Calculated properties

Q: What does r²SCAN shifted to the HSE06 gap give for LiTl3F6 (Fm-3m)?
A: The optical absorption edge at 10 μm⁻¹ (direct transitions only) is 4.36 eV, the direct optical absorption coefficient α at λ = 589 nm is 0.00 per μm and the ideal solar conversion efficiency of a 0.5 micron thick PV cell without phonon-assisted absorption is 0.0 %.